Computed values

1. Ba4TeO3 in Pm-3m: r2SCAN calculated density 5.228 g/cm³, ⟨dNN⟩ 3.065 Å, a 6.129 Å, average distance d_avg from O to the 6 nearest atoms 3.065 Å, average distance d_avg from Te to the 6 nearest atoms 3.065 Å